Simulation summary

TASK gives an O vacancy with extra F near the Si(001)/SiO<sub>2</sub> interface, model 2 (Si side of interface 1, d = 0.8 Å) (remark: one site in one model; the same calculation in HSE06 missed its lab check) an energy of the +1/-1 charge transition level above the valence-band maximum of silicon of 0.40 eV. ωB97M-V/SMD//B3LYP-D4 gives rupture of the Si–O linkage of Si(CH<sub>2</sub>Cl)(CH<sub>3</sub>)<sub>2</sub>–OSiH<sub>3</sub> by aqueous F⁻, as a cluster model of a silylated oxide or low-k film (3 additional explicit water molecules, 1 M etchant, associative mechanism) (remark: this method missed its lab check; the change with temperature is unreliable) a ΔG‡ at 80 °C (maximum rise in G from the reactants or any prior minimum) of 92.3 kJ mol⁻¹ and a lg(k/s⁻¹) per bond from Eyring theory at 80 °C and c(etchant) = 1 mol/L of -0.8. HSE06 on r2SCAN geometries gives ZnSe (F-43m) with As on 6.25% of the Se sites (1.4×10²¹ cm⁻³) (periodic array of neutral dopants, at the undoped r2SCAN lattice, no spin-orbit coupling) (remark: not checked against measurements) an E<sub>V</sub> − E<sub>F</sub> (undoped host with the same number of holes in jellium) of 0.238 eV. r2SCAN molecular dynamics predicts that a primary W recoil in S<sub>2</sub>W (2H, PKA with 6 S neighbours, 150 atoms, T = 0 K, r2SCAN+rVV10 lattice, direction [-1 0.5 0.5 0.29], 24° from the closest bond vector, passing 1.0 Å from the S atom 2.2 Å ahead) (remark: not checked against measurements; from the kinematics of one head-on collision with a free atom) has an E<sub>min</sub> of H ions to transfer E<sub>d</sub> (any surviving defect) of 908 eV, an E<sub>min</sub> of He ions to transfer E<sub>d</sub> (any surviving defect) of 236 eV, an E<sub>min</sub> of B ions to transfer E<sub>d</sub> (any surviving defect) of 93.9 eV, an E<sub>min</sub> of F ions to transfer E<sub>d</sub> (any surviving defect) of 58.0 eV, an E<sub>min</sub> of Ar ions to transfer E<sub>d</sub> (any surviving defect) of 33.6 eV and an E<sub>min</sub> of As ions to transfer E<sub>d</sub> (any surviving defect) of 23.9 eV. harmonic transition-state theory on optB88-vdW//rev-vdW-DF2 gives N<sub>2</sub>H<sub>4</sub>* → NH<sub>2</sub>NH* + H* on acac-precovered Rh(211) (1.7 acac/nm²) (1.78 nm² cell, acac: acetylacetonate) (remark: the same calculation in rev-vdW-DF2 missed its lab check on clean surfaces' barriers; any barrier to entering the layer is left out) a log10 of the reactive sticking coefficient at 300 °C, neglecting site blocking by the layer of 0.0. rev-vdW-DF2 predicts that Ti_2 cluster on monolayer MoSe<sub>2</sub> (lowest-energy isomer identified, without surface reaction) (remark: the same calculation in r2SCAN+rVV10 missed its lab check) has an average adatom–adatom binding energy per atom of the cluster, isolated-adatom reference (positive = attractive) of 0.61 eV, a single-atom removal energy, referenced to an isolated adatom on the surface of 1.22 eV, an energy per atom relative to the bulk metal of 2.59 eV and an E<sub>b</sub>/n relative to isolated gas-phase atoms (positive = bound) of 2.79 eV. r2SCAN meta-GGA predicts that the C<sub>O</sub>-Ga<sub>Al</sub> complex in corundum (Al<sub>2</sub>O<sub>3</sub>) (in the q = +2 charge state) (remark: such values missed their lab check) has an O 1s initial-state CLS (binding-energy scale, perfect-crystal reference) of one atom at a distance of 2.1 Å from the defect centre of 2.90 eV, an O 1s initial-state CLS (binding-energy scale, perfect-crystal reference) of one atom at a distance of 2.2 Å from the defect centre of 2.88 eV, an initial-state O 1s core-level binding-energy shift relative to the perfect crystal (single atom 2.4 Å from the defect center, lower value of the 2 inequivalent sites at that distance) of 0.48 eV, an initial-state O 1s core-level binding energy shift relative to the pristine crystal for an atom 2.4 Å from the defect center (higher value of 2 inequivalent site types at that distance) of 0.59 eV, an O 1s initial-state CLS (binding-energy scale, perfect-crystal reference) of one atom at a distance of 2.5 Å from the defect centre of 0.78 eV and an O 1s initial-state CLS (binding-energy scale, perfect-crystal reference) of one atom at a distance of 2.6 Å from the defect centre of 0.67 eV. DFT (PBEsol) predicts that the band of the O-H stretch of hydrogen-bonded OH bonded to Hf and Si (one mode per cell) at the reacting site before the step O-HfCl3* + H → O-HfCl2* + HCl (earlier: HfCl4 binds at O-H and loses Cl as HCl) on (101)-oriented alpha-cristobalite SiO<sub>2</sub> with 4.9 Q3 Si-OH surface sites per nm² (1.6 nm² surface cell) (remark: not checked against measurements) has an infrared intensity I<sub>⊥</sub> (per cell, field perpendicular to the surface plane) of 2.2 km/mol. r2SCAN meta-GGA predicts that a Ga atom (bonded to 4 O; 3.36 Å from the defect) at an O vacancy holding two H (charge +2; as one H on metal and a hydroxyl; the missing O was bonded to 2 In, 1 Ga and 1 Zn; nearest metals Zn at 1.8 Å, Ga at 1.9 Å, In at 2.8 Å, In at 2.8 Å and In at 3.2 Å) in amorphous In-Ga-Zn-O (In:Ga:Zn = 3:2:1) (remark: not checked against measurements; a learned potential made the glass; without the cell's charged background, about 0.2 eV higher per unit of positive charge; with the core hole its sign may differ) has an initial-state Ga 1s binding energy relative to the average for gallium in the defect-free film of -0.04 eV and an initial-state Ga 1s core-level shift (CLS) from the same atom's binding energy in the pristine structure of 0.05 eV. r2SCAN with HSE06 band edges gives the C<sub>O</sub> defect in tetragonal perovskite O<sub>3</sub>PbTi (substitutional on Wyckoff letter c (multiplicity 2), titanium coordination number 2, mean neighbour distance 1.97 Å) (remark: an unsure finite-size correction; the host's gap is unsure) a (+6/+4) transition level above the valence band of 1.16 eV and a (+6/+4) transition level below the conduction band of 1.90 eV. rev-vdW-DF2 on r2SCAN+rVV10 geometries predicts that single Nb atom on suspended single-layer 1T-HfS<sub>2</sub> with one V_S in the top face (remark: the same calculation in r2SCAN+rVV10 missed its lab check) has an E<sub>bind</sub> at the most favourable binding site, free-atom reference, positive when bound of 5.63 eV, a transition-state energy relative to the isolated atom, for passage through the sheet of -3.24 eV, an energy relative to an adatom on the pristine sheet at its deepest site of -0.37 eV and an energy of the penetration transition state referenced to the adatom on the pristine sheet of 2.03 eV. PBEsol on r2SCAN geometries predicts that vacancy-assisted rhenium migration in NNb (No. 187) (substitutional on the Nb site, paired with a Nb vacancy, chemical potentials limited by the elemental phases or spontaneous vacancy formation, competing compounds neglected) (remark: the same calculation in r2SCAN missed its lab check; diffusion in real samples may be far faster) has a diffusion activation energy at the equilibrium vacancy concentration under Nb-rich conditions of 6.73 eV and a diffusion activation energy at the equilibrium vacancy concentration under N-rich conditions of 4.07 eV. BEEF-vdW on rev-vdW-DF2 geometries gives an ordered monolayer of the sulfonic acid C6H6O3S (R-SO3H → RSO3* + H*, R = phenyl, H* on a surface anion) on pristine RuO<sub>2</sub>(110) (1-molecule cell, 2.55 molecules/nm²) (remark: this kind of calculation missed its lab check; r2SCAN+rVV10's magnetism here may be an artefact; such changes were mostly too negative; without spin, though the layer may be magnetic) a coating-induced work function change of -0.52 eV. HSE06 on r2SCAN geometries gives an In atom (bonded to 6 O at 2.09 to 2.32 Å) in amorphous In2O3 (defect-free, quenched sample 5) (remark: such values missed their lab check, which had only other elements; a learned potential made the glass) a nuclear quadrupole interaction constant C_Q(¹¹⁵In) of 84 MHz. HSE06 on r2SCAN geometries gives 4H-SiC (P63mc) with Zn on 2.78% of the Si sites (1.3×10²¹ cm⁻³) (periodic array of neutral dopants, site beside 4 C (hexagonal), at the undoped r2SCAN lattice, site symmetry 3m, no spin-orbit coupling) (remark: not checked against measurements; another form is close in energy, and other methods may prefer it; the valence band edge is ill-defined) a theoretical center energy of the second-lowest minority-spin in-gap band relative to E<sub>v</sub> of 0.87 eV, a theoretical energy of the bottom of the second-lowest minority-spin in-gap impurity band above the valence-band maximum of 0.62 eV, a theoretical top of the second-lowest minority-spin impurity band in the gap above the valence band edge of 1.14 eV, a band filling of the second-lowest minority-channel impurity band inside the gap of 1 %, an on-site Zn weight of the second-lowest spin-minority impurity band within the band gap of 17 % and a contribution from atoms neighbouring the Zn impurity to the second-lowest-lying minority-spin defect band in the gap of 42 %. r2SCAN meta-GGA gives Fe (No. 229) (sheared along [11-1] on (112), cell otherwise free to relax) (remark: the same calculation in PBEsol missed its lab check; functionals differ widely for this metal; in PBEsol an instability sets in before the peak) a theoretical shear strength at the first true-stress peak of 12.7 GPa.